First-principles data

compound & case & functional & remark & result & measured \\
\hline
Pt(001) on Li-ended LiAlO2(101) (γ-LiAlO2 structure) & - & r2SCAN+rVV10 with HSE06 band edges & - & n-type barrier height 3.26 eV & - \\
Zn in place of Ge or Si at the interface of Si0.5Ge0.5 on Si(001) & 1.69×10¹⁴ per cm² & HSE & the alloy is an ordered stand-in & energy change on moving the impurity from the main interface site to a substitutional site in the silicon interior 0.52 eV; energy at the Ge site in the second atomic layer of Si0.5Ge0.5 relative to the main interface site 0.15 eV; energy at the Si site in the second atomic layer of Si0.5Ge0.5 relative to the main interface site 0.00 eV; energy at the Si site in bulk Si0.5Ge0.5 relative to the main interface site -0.07 eV & - \\
diamond (001)–V2AlC interface & - & r2SCAN with HSE06 band edges & this method failed its lab check & n-type barrier height 4.14 eV; p-type barrier height 1.15 eV & - \\
BeTe (001)–K interface & - & r²SCAN & - & interface energy -1.79 J m-2 & - \\
As-doped CoSi2/Si(001) interface, 7-fold model (As on Si site) & sheet concentration of 0.84×10¹⁴ atoms/cm² & r²SCAN & the contact is strongly strained; the reference site may not be converged; an idealized interface; this method failed its lab check & energy of segregation from the silicon interior to the interface -0.54 eV; interfacial segregation energy relative to bulk CoSi2 -0.75 eV & - \\
Ga (010)/MnP-type PtSi (011) & - & r2SCAN+rVV10 & - & separation between the metal and substrate slabs 1.75 angstrom & - \\
fcc Ni (111) covered by cubic SrF2 (111) & - & r2SCAN+rVV10 & an idealized interface; this method failed its lab check & frozen-ion inverse interfacial capacitance -0.5 m²/F; added EOT (electronic response only) -0.2 angstrom & - \\
cubic BAs (110) covered by D019 Ti3Al (10-10) & - & r2SCAN+rVV10 & - & shortest nearest-neighbor distance across the interface 2.28 angstrom; interface dipole Δ -0.35 eV & - \\
KNbO3/CaZrO3 heterostructure on SrTiO3(001) & - & a dielectric-dependent hybrid + SOC & - & VBO (KNbO3 − CaZrO3) 0.253 eV; theoretical bandgap of KNbO3 2.983 eV; theoretical bandgap of CaZrO3 6.229 eV & - \\
P42/mnm TaO2(100) on P42/mnm V8N(210) & - & r2SCAN+rVV10 & - & work of separation W_sep 4.31 J m-2; shortest nearest-neighbor distance across the interface 1.93 angstrom; contact potential difference Φ(TaO2) − Φ(V8N) 0.07 eV & - \\
Ca on Ga2AsSb(001) & - & r²SCAN & - & interface energy -3.56 J m-2 & - \\
Ag(001) on Ti-ended Ti3SiC2(0001) (312 MAX structure) & - & r2SCAN+rVV10 & - & work of separation W_sep 3.05 J m-2; min(W_sep, 2γ_metal) 2.59 J m-2; equilibrium contact angle 0 degrees; separation between the metal and substrate slabs 2.31 angstrom & - \\
B3 BeTe (110)/cubic Ge (110) heterojunction & - & r2SCAN+rVV10 & - & VBO (BeTe − Ge) -0.91 eV & - \\
cubic LaPb3 (100) covered by orthorhombic FeAl6 (111) & - & r2SCAN+rVV10 & - & work of separation W_sep 1.81 J m-2; shortest nearest-neighbor distance across the interface 2.75 angstrom; contact potential difference Φ(FeAl6) − Φ(LaPb3) 0.98 eV & - \\
tetragonal Ba3In2O6 (001) covered by Cu3Au-type HfIr3 (100) & - & r2SCAN+rVV10 & - & shortest nearest-neighbor distance across the interface 1.99 angstrom; interface dipole Δ 2.51 eV & - \\
orthorhombic Y3TaO7 (110) covered by hexagonal TaB2 (10-12) & - & r2SCAN+rVV10 & this method failed a lab check: work of separation & work of separation W_sep 2.23 J m-2 & - \\
amorphous SiO2/largely crystalline HfO2 with a mixed oxide layer of 50% P and 50% Yb at 3.6×10¹⁴ cations/cm² & - & r²SCAN & a learned potential made the glass; this method failed its lab check & ΔVth -0.205 V; increase in stack thickness 1.638 angstrom; relative energy per cation (crystalline oxide = 0) -0.301 eV & - \\
monoclinic ZnV2O6 (10-1) covered by hexagonal La10Si8O3 (10-10) & - & r2SCAN+rVV10 & - & shortest nearest-neighbor distance across the interface 2.28 angstrom; interface dipole Δ -2.76 eV & - \\
vertical In2Se3-tet/ZrSeS heterostructure of monolayers & - & r2SCAN+rVV10 with HSE06 band edges & - & CBO (In2Se3-tet − ZrSeS) 0.809 eV & - \\
orthorhombic Sr2Ta2O7 (010) covered by hexagonal MnSb (10-10) & - & r2SCAN+rVV10 & this method failed a lab check: work of separation & work of separation W_sep 0.36 J m-2 & - \\
P63/mmc LiO(10-10) on Cmcm SnSe(010) & - & r2SCAN+rVV10 & - & work of separation W_sep 0.28 J m-2; shortest nearest-neighbor distance across the interface 2.64 angstrom; interface dipole Δ -0.51 eV & - \\
Ga2AsP (001)–Sc interface & - & r2SCAN with HSE06 band edges & this method failed a lab check: a barrier's change between two contacts on one III–V crystal; this method failed a lab check: a barrier's change between two nitrides or other such compounds on Si or Ge & n-type barrier height 0.49 eV; p-type barrier height 1.31 eV & - \\
MgZnO (31.25% Mg)/ZnO heterostructure on Mg0.3125Zn0.6875O(10−10) & - & HSE06 + SOC & this method failed a lab check: barrier for holes & VBO (Mg0.3125Zn0.6875O − ZnO) -0.262 eV & - \\
hexagonal BN (0001) covered by orthorhombic MoGe2 (100) & - & r2SCAN+rVV10 & - & shortest nearest-neighbor distance across the interface 3.32 angstrom; interface dipole Δ 0.49 eV & - \\
diamond (111)–RhO2 interface & - & r2SCAN with HSE06 band edges & this method failed its lab check & n-type barrier height 4.33 eV; p-type barrier height 0.97 eV & - \\
Ag(001) on SiO2(0001) (quartz structure) & - & r2SCAN+rVV10 & this method failed a lab check: a work of adhesion's change between two substrates & work of separation W_sep 0.32 J m-2; min(W_sep, 2γ_metal) 0.32 J m-2; equilibrium contact angle 139 degrees & Ag on SiO2: work of adhesion 0.174 J/m² (1373 K, liquid metal, in He-5%H2, sessile drop) \\
AlAsP (37.5% P)/AlGaAs (75% Al) heterostructure on GaAs(001) & - & HSE06 + SOC & - & CBO (Al0.75Ga0.25As − AlAs0.625P0.375) 0.304 eV; VBO (AlAs0.625P0.375 − Al0.75Ga0.25As) -0.278 eV; theoretical bandgap of AlAs0.625P0.375 1.935 eV; theoretical bandgap of Al0.75Ga0.25As 1.961 eV & - \\
InAs/MgSeTe (12.5% Te) heterostructure on InAs(110) & - & HSE06 + SOC & - & VBO (InAs − MgSe0.875Te0.125) 1.396 eV; theoretical bandgap of InAs 0.300 eV; theoretical bandgap of MgSe0.875Te0.125 2.948 eV & - \\
WTe2 on Mo0.25W0.75Se2 & - & r2SCAN+rVV10 & - & interlayer binding energy 17.36 meV/Å^2; separation between the two sheets 3.736 angstrom; interface dipole Δ -0.032 eV & - \\
Ir (001)/SrO-terminated cubic perovskite-type SrTiO3 (001) & - & r2SCAN+rVV10 with HSE06 band edges & the interface didn't stay intact & n-type barrier height 1.03 eV & - \\
palmierite-type Ba3P2O8 (0001)/rhombohedral Al2O3 (0001) heterojunction & - & r2SCAN+rVV10 with HSE06 band edges & - & VBO (Ba3P2O8 − Al2O3) 0.14 eV; CBO (Ba3P2O8 − Al2O3) -1.00 eV & - \\
substitutional Sc on the Al, Ga or In site at the In0.5Al0.5As/In0.5Ga0.5As(001) heterointerface & sheet concentration of 1.44×10¹⁴ atoms/cm² & HSE & - & energy at the Ga site in bulk In0.5Ga0.5As relative to the main interface site 0.02 eV; site energy w.r.t. the main interface site (substituting for Ga, 4th In0.5Ga0.5As atomic layer) 0.03 eV; energy at the Ga site in the second atomic layer of In0.5Ga0.5As relative to the main interface site 0.00 eV; energy at the Al site in bulk In0.5Al0.5As relative to the main interface site 0.02 eV & - \\